DFT results

AlIn2GaN4 [Cm] | HSE06@PBE | calculated minimum direct band gap 1.720 eV
alpha-quartz BeF2 [P3121] | DFT-PBEsol | orientationally averaged electronic relative permittivity εr,∞ 1.799 | orientationally averaged refractive index in the long-wavelength limit 1.341 | Δn (ne − no) 0.003; vs observed: BeF2 (amorphous, glass): refractive index 1.27 (at 589 nm)
Al1 In1 N2 [P3m1, #156], -0.75% [0001] uniaxial strain | DFT-r2SCAN | total energy per atom referenced to zero strain 0.702 meV per atom | stress along the uniaxial loading direction (positive for tension) -2.254 GPa
O6 Pb2 Sn1 Ti1 [Pmm2, #25], biaxially strained by -0.5% in the (001) plane | B3LYP | calculated band gap 3.46 eV
B11 TiAg [P4/nmm] | DFT-PBEsol (remark: doubtful) | mean Fermi speed 2.501 10⁵ m/s
Na1 Sc1 Sn1 [F-43m, #216] | PET-MAD-S 1.6 (machine-learned potential) | lowest q = 0 optical phonon frequency ν_opt (minus sign if imaginary) 109.7 cm⁻¹
C4 Cr1 Mo1 W2 [Pmm2, #25] | MACE-MPA-0 (machine-learned potential) | E_f -0.02 eV per atom
Ti4C3N [R-3m], +0.75% biaxial strain in the (0001) plane | AM05 | density of electronic states g(E) within roughly 0.2 eV on either side of the Fermi level 0.200 states/eV per atom | total energy per atom referenced to zero strain 1.980 meV per atom | mean biaxial stress (tension positive) 4.486 GPa
Al1 In1 O3 [Pm-3m, #221] | DFT-PBEsol | mean atomic volume 9.9 Å3/atom
P2 Re1 [P63/mmc, #194] | DFT-PBEsol | ρλ along the c-axis 8.618 10⁻¹⁶ Ω m²
monoclinic NaOH [P21/m], -2% biaxial strain in the (001) plane | DFT-PBE (remark: doubtful) | reciprocal of the direction-averaged inverse hole effective mass 1.384 mₑ
Mg1 O4 Zn3 [Pm, #6], biaxially strained by +1.5% in the (010) plane | PBEsol+D3 | reciprocal of the direction-averaged inverse hole effective mass 0.623 mₑ